Relaxed structures from a DFT study of interstitial He at the 90° Shockley partial in Si (Fd-3m)

They can include metastable forms and reference structures, such as a clean host or a free molecule. Learned potentials proposed many of the starting structures, and made any amorphous part.

The defect in the dipole's cell (HeSi576), relaxed in r2SCAN:
577
Lattice="18.8602 -18.9094 0.0129 21.0645 18.9094 -0.0214 0 0 15.3992" pbc="T T T"
Si 19.647 -16.149 0.016
Si 21.833 -15.348 0.018
Si 15.075 -12.996 0.013
Si 21.741 -12.99 0.013
Si 17.295 -12.201 0.016
Si 23.925 -12.161 0.012
Si 10.549 -9.865 0.015
Si 17.263 -9.836 0.012
Si 23.9 -9.819 0.008
Si 19.488 -9.052 0.011
Si 19.518 -6.692 0.011
Si 26.128 -6.698 0
Si 8.259 -5.885 0.009
Si 15.07 -5.896 0.004
Si 21.746 -5.902 0.008
Si 28.34 -5.931 0.023
Si 28.386 -3.585 0.032
Si 15.167 -3.53 0.004
Si 21.849 -3.543 0.008
Si 3.681 -2.758 0.02
Si 17.44 -2.756 0.004
Si 24.083 -2.754 -0.001
Si 17.736 -0.406 0.012
Si 1.087 0.397 0.028
Si 20.257 2.748 0.005
Si 34.02 2.709 0.01
Si 7.342 2.79 0.001
Si 13.744 2.895 0.016
Si 29.319 3.44 0.031
Si 22.507 3.543 0.004
Si 36.23 3.549 0.003
Si 15.953 3.606 0.007
Si 29.359 5.835 0.017
Si 16.015 5.942 0.01
Si 22.616 5.902 0.003
Si 31.609 6.643 -0.003
Si 18.226 6.712 0.003
Si 24.861 6.677 0.006
Si 24.892 9.044 0.003
Si 11.644 9.064 -0.009
Si 18.248 9.058 0.006
Si 13.849 9.828 0.027
Si 20.456 9.849 -0.001
Si 27.128 9.826 0.014
Si 20.422 12.204 -0.003
Si 27.103 12.203 0.001
Si 16.02 12.944 -0.009
Si 22.631 12.994 -0.005
Si 22.538 15.353 -0.007
Si 18.104 16.135 -0.008
Si 3.352 -0.399 0.08
Si 7.631 0.427 0.071
Si 13.826 12.161 0.061
Si 30.599 -2.849 0.162
Si 13.348 0.613 0.263
Si 31.135 -0.603 0.676
Si 11.135 0.617 1.254
Si 33.351 -0.597 1.675
Si 11.719 -3.425 1.805
Si 10.579 2.868 1.76
Si 16.335 -16.145 1.938
Si 18.534 -15.344 1.942
Si 18.427 -12.987 1.937
Si 25.026 -12.959 1.922
Si 13.9 -12.254 1.936
Si 20.634 -12.197 1.936
Si 13.894 -9.862 1.929
Si 20.599 -9.841 1.932
Si 27.188 -9.819 1.907
Si 16.134 -9.062 1.938
Si 29.405 -9.094 1.927
Si 9.431 -9.043 1.942
Si 22.806 -9.043 1.934
Si 29.401 -6.774 1.934
Si 16.166 -6.685 1.94
Si 22.832 -6.693 1.932
Si 9.435 -6.638 1.93
Si 18.413 -5.907 1.937
Si 25.047 -5.913 1.925
Si 11.687 -5.824 1.869
Si 25.133 -3.562 1.927
Si 4.835 -3.536 1.949
Si 18.516 -3.543 1.94
Si 33.748 -2.891 1.933
Si 20.767 -2.752 1.93
Si 14.056 -2.701 1.908
Si 21.041 -0.4 1.912
Si 27.581 -0.439 1.875
Si 23.311 0.389 1.862
Si 37.719 0.404 1.914
Si 23.617 2.739 1.917
Si 4.078 2.76 1.933
Si 16.966 2.756 1.937
Si 32.735 3.39 1.922
Si 19.192 3.547 1.933
Si 25.912 3.488 1.914
Si 6.229 3.608 1.905
Si 12.712 3.731 1.921
Si 32.724 5.802 1.917
Si 19.297 5.902 1.929
Si 25.988 5.865 1.92
Si 12.735 6.038 1.931
Si 14.95 6.741 1.935
Si 21.521 6.697 1.928
Si 8.343 6.768 1.862
Si 28.267 9.026 1.938
Si 14.954 9.068 1.947
Si 21.555 9.057 1.927
Si 17.153 9.85 1.93
Si 23.78 9.845 1.926
Si 17.117 12.193 1.929
Si 23.756 12.21 1.924
Si 19.31 12.987 1.923
Si 25.979 13.007 1.926
Si 19.214 15.337 1.915
Si 21.399 16.142 1.916
Si 21.088 18.502 1.924
Si 31.593 -6.007 2.024
Si 27.348 -2.794 1.956
Si 7.058 -2.707 1.956
Si 14.529 -0.373 2.009
Si 4.482 0.413 2
Si 16.746 0.402 1.961
Si 30.359 2.653 2.007
Si 28.25 6.626 1.96
Si 31.574 -3.682 2.096
Si 6.794 -0.34 2.107
Si 29.761 0.335 2.309
Si 11.234 -0.342 3.462
Si 34.303 0.337 3.688
He 31.838 1.271 3.749
Si 9.469 3.684 3.695
Si 26.089 -9.07 3.839
Si 12.776 -9.033 3.846
Si 12.792 -6.633 3.824
Si 24.071 -2.76 3.848
Si 10.659 -2.649 3.753
Si 24.284 -0.406 3.823
Si 36.593 -0.423 3.791
Si 1.107 0.404 3.847
Si 26.5 0.366 3.775
Si 34.025 2.717 3.818
Si 13.685 2.783 3.827
Si 22.522 3.539 3.844
Si 36.236 3.544 3.834
Si 22.628 5.903 3.847
Si 9.451 6.009 3.764
Si 24.875 6.681 3.843
Si 24.91 9.058 3.845
Si 20.414 12.194 3.849
Si 27.147 12.25 3.846
Si 22.621 12.984 3.846
Si 22.52 15.341 3.841
Si 18.115 16.139 3.841
Si 19.652 -16.146 3.869
Si 21.836 -15.342 3.87
Si 15.073 -13.003 3.857
Si 21.737 -12.992 3.862
Si 17.295 -12.209 3.86
Si 23.928 -12.194 3.857
Si 10.548 -9.874 3.862
Si 23.891 -9.852 3.855
Si 17.266 -9.845 3.858
Si 19.49 -9.059 3.858
Si 19.521 -6.7 3.856
Si 26.091 -6.743 3.85
Si 28.306 -6.041 3.855
Si 15.054 -5.87 3.863
Si 21.744 -5.905 3.855
Si 8.322 -5.805 3.863
Si 28.325 -3.735 3.865
Si 21.845 -3.55 3.851
Si 34.819 -3.607 3.883
Si 15.126 -3.493 3.869
Si 8.311 -3.39 3.854
Si 3.657 -2.767 3.865
Si 17.42 -2.743 3.866
Si 3.338 -0.407 3.87
Si 17.721 -0.393 3.921
Si 13.43 0.426 3.901
Si 19.992 0.397 3.872
Si 20.271 2.748 3.854
Si 26.983 2.694 3.875
Si 7.297 2.893 3.856
Si 15.901 3.555 3.857
Si 29.358 5.815 3.915
Si 15.993 5.907 3.859
Si 31.61 6.63 3.853
Si 18.208 6.689 3.853
Si 11.643 6.775 3.852
Si 18.237 9.04 3.851
Si 11.639 9.094 3.859
Si 13.856 9.819 3.879
Si 20.445 9.838 3.852
Si 27.15 9.858 3.854
Si 13.841 12.142 3.912
Si 16.02 12.959 3.864
Si 30.456 -2.867 4.029
Si 29.323 3.415 3.978
Si 7.705 0.602 4.123
Si 29.876 -0.621 4.536
Si 9.908 0.607 5.124
Si 27.674 -0.623 5.525
Si 10.446 2.852 5.628
Si 11.709 -3.435 5.738
Si 33.414 -0.425 5.715
Si 37.708 0.396 5.712
Si 8.358 6.749 5.714
Si 21.111 18.51 5.747
Si 16.309 -16.154 5.789
Si 18.515 -15.356 5.794
Si 18.416 -12.997 5.79
Si 25.025 -12.944 5.796
Si 13.942 -12.208 5.782
Si 20.625 -12.208 5.788
Si 20.588 -9.853 5.786
Si 13.916 -9.832 5.769
Si 27.195 -9.828 5.76
Si 22.795 -9.061 5.78
Si 29.4 -9.064 5.795
Si 9.43 -9.05 5.788
Si 16.151 -9.048 5.781
Si 16.18 -6.681 5.778
Si 22.814 -6.716 5.782
Si 29.397 -6.742 5.803
Si 9.434 -6.648 5.785
Si 31.601 -5.998 5.845
Si 18.424 -5.906 5.781
Si 25.024 -5.947 5.776
Si 11.681 -5.833 5.762
Si 4.819 -3.553 5.78
Si 25.082 -3.613 5.779
Si 18.53 -3.547 5.779
Si 27.29 -2.904 5.771
Si 20.78 -2.752 5.779
Si 33.704 -2.788 5.785
Si 7.028 -2.71 5.771
Si 14.017 -2.695 5.817
Si 21.06 -0.402 5.79
Si 4.32 0.407 5.822
Si 16.587 0.408 5.845
Si 23.298 0.402 5.773
Si 4.082 2.772 5.783
Si 16.953 2.75 5.784
Si 23.598 2.752 5.78
Si 19.188 3.54 5.776
Si 25.872 3.525 5.779
Si 32.868 3.502 5.78
Si 6.238 3.63 5.8
Si 12.659 3.585 5.754
Si 12.703 5.93 5.762
Si 19.295 5.899 5.776
Si 25.972 5.891 5.778
Si 32.786 5.876 5.773
Si 14.915 6.697 5.785
Si 21.523 6.688 5.773
Si 28.229 6.661 5.808
Si 14.937 9.037 5.8
Si 21.555 9.048 5.773
Si 28.258 9.047 5.786
Si 17.144 9.818 5.777
Si 23.781 9.833 5.772
Si 17.121 12.16 5.774
Si 23.751 12.198 5.768
Si 19.307 12.986 5.773
Si 25.972 12.992 5.77
Si 19.219 15.342 5.769
Si 21.406 16.146 5.768
Si 31.578 -3.675 5.899
Si 6.528 -0.375 5.883
Si 14.265 -0.334 5.946
Si 30.635 2.675 5.9
Si 31.212 0.356 6.196
Si 9.815 -0.374 7.309
Si 26.77 0.33 7.541
Si 10.408 -2.682 7.596
Si 24.448 -0.411 7.64
Si 34.516 0.369 7.605
Si 9.466 3.676 7.587
Si 9.443 5.999 7.641
Si 19.646 -16.15 7.72
Si 21.833 -15.348 7.72
Si 15.074 -12.997 7.713
Si 21.741 -12.991 7.713
Si 17.295 -12.202 7.716
Si 23.925 -12.161 7.712
Si 10.55 -9.867 7.715
Si 17.263 -9.837 7.712
Si 23.899 -9.82 7.708
Si 12.785 -9.053 7.696
Si 19.488 -9.052 7.711
Si 26.107 -9.039 7.686
Si 12.814 -6.668 7.674
Si 19.518 -6.692 7.711
Si 26.126 -6.699 7.7
Si 8.259 -5.885 7.709
Si 15.07 -5.896 7.704
Si 21.746 -5.902 7.708
Si 28.339 -5.933 7.723
Si 28.382 -3.588 7.732
Si 34.807 -3.631 7.685
Si 8.185 -3.511 7.698
Si 15.167 -3.53 7.703
Si 21.85 -3.543 7.709
Si 3.681 -2.758 7.72
Si 17.44 -2.756 7.704
Si 24.084 -2.754 7.701
Si 17.736 -0.406 7.712
Si 36.727 -0.411 7.665
Si 1.088 0.397 7.733
Si 19.974 0.398 7.694
Si 20.258 2.748 7.705
Si 27.023 2.691 7.665
Si 34.02 2.705 7.713
Si 7.342 2.79 7.701
Si 13.744 2.895 7.716
Si 29.331 3.433 7.748
Si 22.508 3.543 7.705
Si 36.229 3.548 7.704
Si 15.953 3.606 7.706
Si 29.362 5.829 7.721
Si 16.015 5.942 7.709
Si 22.617 5.902 7.703
Si 31.611 6.641 7.696
Si 11.647 6.741 7.683
Si 18.226 6.712 7.703
Si 24.862 6.676 7.705
Si 24.893 9.044 7.702
Si 11.644 9.063 7.691
Si 18.247 9.058 7.705
Si 13.849 9.827 7.725
Si 20.456 9.849 7.699
Si 27.128 9.826 7.713
Si 20.422 12.204 7.698
Si 27.103 12.202 7.7
Si 16.02 12.943 7.689
Si 22.631 12.994 7.695
Si 22.538 15.353 7.694
Si 18.105 16.134 7.69
Si 3.352 -0.399 7.782
Si 7.631 0.427 7.771
Si 13.826 12.16 7.759
Si 30.596 -2.859 7.862
Si 13.348 0.613 7.962
Si 31.134 -0.619 8.374
Si 11.135 0.617 8.954
Si 33.342 -0.607 9.367
Si 11.719 -3.425 9.505
Si 10.579 2.868 9.459
Si 16.327 -16.146 9.642
Si 18.528 -15.345 9.644
Si 18.425 -12.988 9.638
Si 25.026 -12.959 9.622
Si 13.898 -12.256 9.637
Si 20.632 -12.198 9.636
Si 13.893 -9.864 9.629
Si 20.598 -9.842 9.633
Si 27.188 -9.819 9.607
Si 16.133 -9.063 9.638
Si 29.405 -9.096 9.627
Si 9.431 -9.043 9.641
Si 22.806 -9.042 9.634
Si 29.4 -6.776 9.634
Si 16.166 -6.686 9.64
Si 22.834 -6.692 9.632
Si 9.435 -6.638 9.629
Si 18.413 -5.908 9.637
Si 25.049 -5.91 9.626
Si 11.687 -5.824 9.568
Si 25.139 -3.558 9.628
Si 4.835 -3.536 9.649
Si 18.516 -3.543 9.64
Si 33.748 -2.897 9.631
Si 20.767 -2.752 9.63
Si 14.056 -2.701 9.607
Si 21.043 -0.4 9.613
Si 27.609 -0.43 9.585
Si 23.314 0.389 9.563
Si 37.71 0.402 9.616
Si 23.618 2.739 9.617
Si 4.079 2.76 9.634
Si 16.965 2.757 9.636
Si 32.734 3.384 9.628
Si 19.191 3.547 9.632
Si 25.913 3.489 9.614
Si 6.229 3.608 9.605
Si 12.712 3.731 9.621
Si 32.722 5.799 9.619
Si 19.296 5.903 9.628
Si 25.988 5.866 9.62
Si 12.735 6.038 9.63
Si 14.95 6.741 9.635
Si 21.521 6.698 9.627
Si 8.343 6.768 9.562
Si 28.267 9.028 9.637
Si 14.954 9.068 9.646
Si 21.555 9.057 9.626
Si 17.153 9.849 9.629
Si 23.78 9.845 9.625
Si 17.117 12.192 9.628
Si 23.756 12.21 9.623
Si 19.309 12.989 9.623
Si 25.979 13.007 9.625
Si 19.211 15.339 9.616
Si 21.397 16.142 9.616
Si 21.082 18.501 9.627
Si 31.593 -6.012 9.723
Si 27.355 -2.787 9.658
Si 7.058 -2.707 9.656
Si 14.528 -0.373 9.708
Si 4.482 0.413 9.701
Si 16.745 0.402 9.66
Si 30.384 2.644 9.731
Si 28.25 6.628 9.659
Si 31.575 -3.689 9.795
Si 6.794 -0.34 9.807
Si 29.806 0.338 10.029
Si 11.234 -0.342 11.161
Si 34.251 0.336 11.382
Si 9.47 3.684 11.395
Si 26.09 -9.069 11.539
Si 12.776 -9.033 11.545
Si 12.792 -6.633 11.523
Si 24.073 -2.76 11.548
Si 10.659 -2.649 11.453
Si 24.291 -0.405 11.523
Si 36.566 -0.417 11.487
Si 1.105 0.404 11.546
Si 26.509 0.369 11.475
Si 33.987 2.703 11.526
Si 13.685 2.783 11.527
Si 22.52 3.54 11.542
Si 36.211 3.531 11.535
Si 22.627 5.904 11.546
Si 9.451 6.008 11.464
Si 24.874 6.683 11.542
Si 24.91 9.059 11.544
Si 20.413 12.195 11.549
Si 27.146 12.252 11.545
Si 22.62 12.984 11.546
Si 22.519 15.341 11.541
Si 18.108 16.146 11.54
Si 19.65 -16.147 11.568
Si 21.835 -15.342 11.569
Si 15.066 -13.012 11.557
Si 21.736 -12.992 11.562
Si 17.289 -12.214 11.56
Si 23.928 -12.194 11.557
Si 10.547 -9.872 11.561
Si 23.891 -9.851 11.555
Si 17.263 -9.849 11.558
Si 19.488 -9.061 11.557
Si 19.52 -6.701 11.556
Si 26.093 -6.742 11.55
Si 28.308 -6.04 11.555
Si 15.053 -5.87 11.563
Si 21.745 -5.905 11.555
Si 8.322 -5.805 11.563
Si 28.33 -3.733 11.565
Si 21.847 -3.55 11.551
Si 34.817 -3.611 11.582
Si 15.126 -3.493 11.569
Si 8.311 -3.39 11.553
Si 3.656 -2.768 11.564
Si 17.419 -2.743 11.565
Si 3.336 -0.407 11.57
Si 17.72 -0.393 11.62
Si 13.43 0.426 11.6
Si 19.99 0.397 11.57
Si 20.269 2.749 11.553
Si 26.983 2.697 11.575
Si 7.297 2.892 11.556
Si 15.901 3.555 11.556
Si 29.356 5.82 11.614
Si 15.992 5.907 11.559
Si 31.608 6.633 11.552
Si 18.208 6.69 11.552
Si 11.643 6.774 11.552
Si 18.237 9.04 11.551
Si 11.639 9.094 11.559
Si 13.857 9.817 11.579
Si 20.445 9.839 11.551
Si 27.149 9.86 11.553
Si 13.841 12.139 11.613
Si 16.019 12.957 11.564
Si 30.463 -2.869 11.729
Si 29.322 3.42 11.677
Si 7.706 0.602 11.823
Si 29.905 -0.618 12.237
Si 9.909 0.608 12.823
Si 27.688 -0.616 13.222
Si 10.446 2.852 13.327
Si 11.709 -3.435 13.438
Si 33.412 -0.43 13.418
Si 37.698 0.395 13.406
Si 8.358 6.749 13.414
Si 21.104 18.509 13.443
Si 16.303 -16.155 13.485
Si 18.511 -15.357 13.491
Si 18.415 -12.998 13.488
Si 25.025 -12.944 13.495
Si 13.941 -12.208 13.482
Si 20.624 -12.208 13.488
Si 20.588 -9.852 13.485
Si 13.915 -9.832 13.469
Si 27.195 -9.828 13.459
Si 22.796 -9.06 13.479
Si 29.4 -9.064 13.494
Si 9.429 -9.048 13.487
Si 16.151 -9.048 13.48
Si 16.18 -6.681 13.477
Si 22.816 -6.714 13.481
Si 29.397 -6.742 13.503
Si 9.434 -6.647 13.484
Si 31.601 -5.999 13.546
Si 18.424 -5.906 13.48
Si 25.027 -5.944 13.475
Si 11.681 -5.832 13.462
Si 4.819 -3.553 13.48
Si 25.087 -3.609 13.478
Si 18.53 -3.547 13.478
Si 27.296 -2.899 13.469
Si 20.779 -2.752 13.478
Si 33.703 -2.792 13.486
Si 7.028 -2.71 13.47
Si 14.017 -2.695 13.517
Si 21.058 -0.401 13.488
Si 4.321 0.407 13.521
Si 16.587 0.408 13.544
Si 23.295 0.403 13.468
Si 4.083 2.772 13.481
Si 16.953 2.75 13.484
Si 23.594 2.753 13.477
Si 19.188 3.54 13.475
Si 25.868 3.527 13.476
Si 32.859 3.507 13.483
Si 6.239 3.63 13.499
Si 12.659 3.585 13.454
Si 12.704 5.93 13.462
Si 19.294 5.899 13.476
Si 25.97 5.893 13.477
Si 32.785 5.88 13.472
Si 14.916 6.697 13.485
Si 21.522 6.688 13.472
Si 28.226 6.667 13.505
Si 14.937 9.036 13.501
Si 21.555 9.048 13.473
Si 28.257 9.051 13.484
Si 17.144 9.818 13.477
Si 23.781 9.833 13.471
Si 17.12 12.159 13.474
Si 23.751 12.198 13.468
Si 19.305 12.988 13.472
Si 25.972 12.992 13.469
Si 19.215 15.345 13.467
Si 21.404 16.146 13.467
Si 31.578 -3.676 13.601
Si 6.529 -0.375 13.582
Si 14.264 -0.334 13.646
Si 30.634 2.678 13.586
Si 31.227 0.371 13.884
Si 9.815 -0.374 15.008
Si 26.76 0.331 15.231
Si 10.408 -2.682 15.295
Si 24.441 -0.411 15.335
Si 34.517 0.373 15.304
Si 9.466 3.676 15.287
Si 9.443 5.999 15.341
Si 12.785 -9.053 15.396
Si 26.107 -9.038 15.385
Si 12.814 -6.667 15.373
Si 34.807 -3.63 15.388
Si 8.185 -3.511 15.397
Si 36.727 -0.41 15.365
Si 19.974 0.398 15.393
Si 27.015 2.692 15.361
Si 11.647 6.741 15.382
